Calculations on a missing silicon atom (V_Si) in 4H-silicon carbide (P63mc, hexagonal) (quasi-cubic Si site, spin moment 2 μB in charge state -2 and 1 μB in charge state -3) with HISS (remark: such values missed their lab check) yield a relaxation energy (charge -2, from the geometry of charge -3) of 0.43 eV, a Huang Rhys factor (charge -2, from the geometry of charge -3) of 5.7, an effective phonon energy (charge -2, along the -2/-3 configuration coordinate) of 69 meV, a relaxation energy (charge -3, from the geometry of charge -2) of 0.44 eV, a Huang Rhys factor (charge -3, from the geometry of charge -2) of 5.6 and an effective phonon energy (charge -3, along the -2/-3 configuration coordinate) of 72 meV.

With r2SCAN meta-GGA, we obtain for oxygen-site tellurium (Te_O) in monoclinic hafnium oxide (P21/c, monoclinic) (O site with 3 Hf ligands, mean bond length 2.08 Å, net spin moment 0 μB when the charge is 0 and 1 μB when it is -1) (remark: from an extrapolated curve; such values missed their lab check) a relaxation energy (charge -1, from the geometry of charge 0) of 0.59 eV and a Huang Rhys factor (charge -1, from the geometry of charge 0) of 17.

With DD-r2SCAN, we obtain for the vacancy-boron pair (V_Si–B_Si) in Si (silicon) (total magnetic moment 0 μB for q = +1 and 1 μB for q = 0) (remark: such values missed their lab check) a relaxation energy (charge +1, from the geometry of charge 0) of 0.16 eV, a Huang Rhys factor (charge +1, from the geometry of charge 0) of 12, an effective phonon energy (charge +1, along the +1/0 configuration coordinate) of 13 meV, a relaxation energy (charge 0, from the geometry of charge +1) of 0.14 eV, a Huang Rhys factor (charge 0, from the geometry of charge +1) of 11 and an effective phonon energy (charge 0, along the +1/0 configuration coordinate) of 12 meV.

With HISS, we obtain for B on Si's site next to interstitial H in alpha-quartz SiO2 (P3221) (net spin 1 μB at charge +1 and 0 μB at charge 0) (remark: such values missed their lab check) a relaxation energy (charge 0, from the geometry of charge +1) of 2.20 eV.

With r2SCAN meta-GGA, we obtain for interstitial Fe in β-Si3N4 (P63/m) (net spin 2 μB at charge 0 and 3 μB at charge -1, in a metastable form at charge -1) (remark: such values missed their lab check) a relaxation energy (charge 0, from the geometry of charge -1) of 1.94 eV, a Huang Rhys factor (charge 0, from the geometry of charge -1) of 51, an effective phonon energy (charge 0, along the 0/-1 configuration coordinate) of 35 meV, an effective phonon energy (charge -1, along the 0/-1 configuration coordinate) of 37 meV and an emission width at 0 K (hole capture at charge -1) of 0.55 eV.

Calculations on oxygen-site phosphorus (P_O) in InGaZnO4 (IGZO) (P2/m, monoclinic) (cation-ordered structure, O site coordinated by 3 In + 1 Zn, average distance 2.12 Å, total magnetic moment 0 μB for q = +7 and 1 μB for q = +6, metastable configuration for q = +6) with DD-r2SCAN (remark: it has rearranged away from the named sites; one charge is never the lowest (negative U); an unsure charge correction; from an extrapolated curve; such values missed their lab check) yield a relaxation energy (charge +6, from the geometry of charge +7) of 1.08 eV and a Huang Rhys factor (charge +6, from the geometry of charge +7) of 48.

Calculations on phosphorus-site silicon (Si_P) in InP (indium phosphide) (total magnetic moment 1 μB for q = 0 and 0 μB for q = -1) with r2SCAN meta-GGA (remark: depends on the cell's size; such values missed their lab check) yield a relaxation energy (charge 0, from the geometry of charge -1) of 0.05 eV, a Huang Rhys factor (charge 0, from the geometry of charge -1) of 2.4, an effective phonon energy (charge 0, along the 0/-1 configuration coordinate) of 12 meV, a relaxation energy (charge -1, from the geometry of charge 0) of 0.06 eV, a Huang Rhys factor (charge -1, from the geometry of charge 0) of 2.8 and an effective phonon energy (charge -1, along the 0/-1 configuration coordinate) of 16 meV.

Calculations on antisite gallium on the nitrogen sublattice (Ga_N) in GaN (gallium nitride) (total magnetic moment 2 μB for q = 0 and 1 μB for q = -1) with DD-r2SCAN (remark: such values missed their lab check) yield a relaxation energy (charge 0, from the geometry of charge -1) of 0.55 eV, a Huang Rhys factor (charge 0, from the geometry of charge -1) of 14, an effective phonon energy (charge 0, along the 0/-1 configuration coordinate) of 33 meV, a relaxation energy (charge -1, from the geometry of charge 0) of 0.54 eV, a Huang Rhys factor (charge -1, from the geometry of charge 0) of 14 and an effective phonon energy (charge -1, along the 0/-1 configuration coordinate) of 33 meV.